Computed values

With HSE06 on r2SCAN geometries, we obtain for an O atom (bonded to 2 In and 1 Ga; 3.52 Å from the defect) at an O vacancy holding one H (charge -1; as H on metal; the missing O was bonded to 2 Ga and 1 Zn; nearest metals Ga at 1.5 Å, Ga at 1.5 Å, Zn at 2.1 Å, Zn at 3.5 Å and Zn at 3.6 Å) in amorphous In-Ga-Zn-O (In:Ga:Zn = 1:4:1) (remark: such values missed their lab check; a learned potential made the glass; metals trap two of the electrons, and in HSE06 such forms are almost never as stable as charge +1) a C_Q (e²qQ/h) of ¹⁷O of 5.82 MHz. With HSE06 on r2SCAN geometries, we obtain for an O atom (neighbours Zn at 1.90 Å (which has 4 O), Zn at 2.02 Å (4 O), Zn at 2.04 Å (4 O), In at 2.07 Å (5 O); 2.38 Å from the defect) at an O vacancy (charge +2; the missing O was bonded to 2 In and 2 Zn; nearest metals Zn at 2.3 Å, Zn at 2.4 Å, In at 2.5 Å, In at 2.6 Å and Zn at 2.9 Å) in non-crystalline In-Zn oxide of metal composition In:Zn = 1:3 (remark: such values missed their lab check; a learned potential made the glass) a C_Q (e²qQ/h) of ¹⁷O of -2.24 MHz and an asymmetry η_Q of the quadrupole coupling tensor of 0.42. With r2SCAN, we obtain for an O atom (bonded to 1 In and 2 Ga; 3.55 Å from the defect) at interstitial H (charge +1; as a hydroxyl; nearest metals Ga at 2.4 Å, Ga at 2.5 Å, Ga at 3.2 Å, Ga at 3.2 Å and In at 3.5 Å) in amorphous In-Ga-Zn-O (In:Ga:Zn = 2:3:1) (remark: such values missed their lab check; a learned potential made the glass; includes a lasting rearrangement of the glass) a C_Q (e²qQ/h) of ¹⁷O of 5.30 MHz and an asymmetry η_Q of the quadrupole coupling tensor of 0.28. Calculations on an O atom (bonded to 1 In and 3 Zn; 2.51 Å from the defect) at an O vacancy holding two H (charge 0; as two H on metals; the missing O was bonded to 2 In and 1 Zn; nearest metals Zn at 2.0 Å, In at 2.2 Å, In at 2.5 Å, Zn at 2.7 Å and In at 3.5 Å) in amorphous In-Zn oxide (In:Zn = 5:1) with LAK on r2SCAN geometries (remark: such values missed their lab check; a learned potential made the glass; includes a lasting rearrangement of the glass) yield a C_Q (e²qQ/h) of ¹⁷O of 1.04 MHz.